First-principles data

aniline adsorbed on fluorinated monoclinic HfO2(001), with 7.6 bridging F per nm², undissociated, 0.95 molecules/nm² / r2SCAN+rVV10 (remark: one of several forms of this termination; the surface is metastable, as it has a lower form) / shortest bond from adsorbate N to surface Hf 2.38 Å / shortest hydrogen bond (N-H···O, from the adsorbate's H to the acceptor) 2.25 Å / largest change in C-N bond length on adsorption 0.049 Å / largest change in N-H bond length on adsorption 0.015 Å / largest change in C-C bond length on adsorption -0.010 Å